rhombohedral Cr2O3 in No. 167, (10-10) in-plane biaxial strain of +2%, no out-of-plane cell relaxation by DFT (r2SCAN) => maximum atom-resolved spin moment 2.824 Bohr magnetons, elastic strain energy 12.22 meV atom⁻¹, mean biaxial stress (tension positive) 10.16 GPa [lab value: unstrained Cr2O3 (corundum, R-3c): ordered moment 2.8 μB (for Cr, neutron diffraction)]
tetragonal NaLaSn2O6 in No. 123 by SevenNet-0 (machine-learned potential) => K0 137 GPa